Simulation summary

Calculations on Pt$_{3}$NiSi$_{4}$ in Pmc2$_{1}$ with r²SCAN (remark: doubtful: it includes the strain energy of another functional's geometry) yield a heat of formation of -0.63 eV/atom.
With PBE, we obtain for GaAl$_{2}$P$_{3}$ in P3m1 (remark: doubtful: it includes the strain energy of another functional's geometry) a heat of formation of -0.55 eV/atom.
With MACE-MPA-0 (machine-learned potential), we obtain for HfZrSe$_{4}$ in I-4m2 a heat of formation of -1.18 eV/atom.
With PET-OMat-S (machine-learned potential), we obtain for InAlN$_{2}$ in Cm a heat of formation of -0.65 eV/atom.
With LDA, we obtain for TaV2W3 in Cmmm a heat of formation of -0.06 eV/atom.
Calculations on In$_{3}$AlGa$_{2}$Zn$_{3}$O$_{12}$ in Cm with PBE+D3 (remark: doubtful: it includes the strain energy of another functional's geometry) yield a heat of formation of -1.82 eV/atom.
Calculations on Pt$_{4}$S$_{3}$Se$_{3}$Te$_{2}$ in Pm with PBEsol yield a heat of formation of -0.38 eV/atom.
With MACE-MPA-0 (machine-learned potential), we obtain for La$_{4}$TeS$_{3}$O$_{4}$ in Cm a heat of formation of -2.69 eV/atom.